Calculated properties

Formula & Space group & Method & Result \\
\hline
RhZr & Cmcm & phonons alone in PBEsol, at 300 K & electron mean free path λ (300 K) 9.0 nm \\
Ba$_2$O$_8$Si$_2$Zr & Immm & r²SCAN & atomic volume 15.2 Å3/atom \\
Cs$_2$SiTe$_3$ & C2/m & HSE & computed band-gap energy 1.95 eV \\
AlMoTi$_2$ & Fm$\bar{3}$m & r²SCAN & atomic volume 15.9 Å3/atom \\
Cl$_6$CuPa & R3 & r²SCAN & magnetic moment 0.00 Bohr magnetons per atom \\
niobium indium carbide MAX phase & P6$_3$/mmc & phonons alone in PBEsol, at 300 K & electron mean free path λ (300 K) 7.6 nm \\
Cl$_4$HfOZr$_3$ & R3m & r2SCAN+rVV10 & magnetic moment 0.00 Bohr magnetons per atom \\
Au$_5$Cd & C2/m & r²SCAN & solar absorptance of a flat surface 18 %; plasmonic FOM (−Re ε/Im ε) at 633 nm 5.29; 633 nm reflectivity 91 %; visible light transmittance of a film 10 nm thick 60 %; reflectivity difference ΔR between polarisations at λ = 633 nm 2 points; E$_p$,mid/E$_p$,max of the three principal plasma energies 0.98 \\
iodyl fluoride (IO$_2$F) & Cc & r²SCAN & ε(0) 8.4 \\
potassium magnesium hydride (KMgH$_3$) & Pm$\bar{3}$m & r²SCAN & calculated density 1.73 g/cm^3; energy relative to competing phases -17 meV/atom; cohesion energy 2.27 eV/atom \\
PbPtSr & Pnma & r²SCAN & magnetic moment 0.00 Bohr magnetons per atom \\
lutetium carbodiimide (Lu$_2$(CN$_2$)$_3$) & R$\bar{3}$c & r²SCAN & optical dielectric constant 3.61; min ω$_{opt}$(Γ) 51 1/cm; highest Γ-point phonon frequency including LO–TO splitting 2274 1/cm; lowest polar transverse optical phonon frequency ω$_{TO}$ 118 1/cm; static birefringence Δn(0) 1.16 \\